First-principles data

Within transition-state theory on optB88-vdW//r2SCAN+rVV10, the reaction O-H* + Ru(cymene)(chd) → O-Ru(chd)(cymene·H)* (Ru(cymene)(chd) = (1,3-cyclohexadiene)(p-cymene)ruthenium) at a full inhibitor layer of bis(dimethylamino)dimethylsilane (bound by SiMe2(NMe2)2 + H* → SiC4H12N* + C2H7N; 0.7 per nm²) on methylated amorphous SiO₂ with 2.8 × 10¹⁴ Si-CH₃/cm² and 1.4 × 10¹⁴ OH/cm² (SiOCH model) (1.45 nm² supercell, gas pressure 10 Pa) (remark: not checked against measurements; an unconfirmed saddle; one patch of a glass that a learned potential made; the slab may have a lower form; with estimated vibrations) is found to have a common logarithm of the forward reaction rate coefficient (per second, from the adsorbed state) at 250 °C of -3.8.